LAK on r2SCAN geometries gives an In atom (bonded to 6 O; 3.86 Å from the defect) at interstitial H (charge -1; as H on metal; nearest metals Zn at 1.6 Å, In at 2.1 Å, Ga at 2.3 Å, Ga at 2.9 Å and Ga at 3.0 Å) in amorphous InGaZnO4 (cooled at 270 K/ps) (remark: such values missed their lab check, which had only other elements; a learned potential made the glass; usually not the lowest form at this charge) a quadrupole coupling C_Q of ¹¹⁵In of -290 MHz.